r2SCAN run on hafnon (HfSiO4), Ti substituting for Si finished: distance from the Ti atom to its nearest neighbour, O (charge 0) = 1.79 Å, displacement of the Ti atom from the lattice site (charge 0) = 0.00 Å, distance from the Ti atom to its nearest neighbour, O (charge -1) = 1.85 Å, displacement of the Ti atom from the lattice site (charge -1) = 0.00 Å, distance from the Ti atom to its nearest neighbour, O (charge -2) = 1.90 Å, displacement of the Ti atom from the lattice site (charge -2) = 0.03 Å
DD-RSH-CAM run on HfZrO4 (P-1), Ti on Hf's site, an ordered alloy (remark: this charge state isn't settled) finished: distance from the Ti atom to its nearest neighbour, O (charge +2) = 1.90 Å, displacement of the Ti atom from the lattice site (charge +2) = 0.26 Å, distance from the Ti atom to its nearest neighbour, O (charge 0) = 1.86 Å, displacement of the Ti atom from the lattice site (charge 0) = 0.11 Å, distance from the Ti atom to its nearest neighbour, O (charge -1) = 2.02 Å, displacement of the Ti atom from the lattice site (charge -1) = 0.06 Å
DD-RSH-CAM run on rutile GeO2 (No. 136), Ti substituting for Ge finished: distance from the Ti atom to its nearest neighbour, O (charge +2) = 1.80 Å, displacement of the Ti atom from the lattice site (charge +2) = 0.32 Å, distance from the Ti atom to its nearest neighbour, O (charge +1) = 1.80 Å, displacement of the Ti atom from the lattice site (charge +1) = 0.19 Å, distance from the Ti atom to its nearest neighbour, O (charge 0) = 1.92 Å, displacement of the Ti atom from the lattice site (charge 0) = 0.00 Å
r2SCAN run on ZnInGaO4 (R3m), Ti on In's site finished: distance from the Ti atom to its nearest neighbour, O (charge +1) = 1.97 Å, displacement of the Ti atom from the lattice site (charge +1) = 0.07 Å, distance from the Ti atom to its nearest neighbour, O (charge 0) = 2.07 Å, displacement of the Ti atom from the lattice site (charge 0) = 0.01 Å